S4 Te1 Zn5(100) slab (I4̄), t_film = 17.4 Å by r2SCAN -> ionisation energy 5.90 eV
Mg3 S5 Se1 Zn3(010) slab (Cm), t_film = 11.8 Å by HSE12 -> ionisation energy 6.96 eV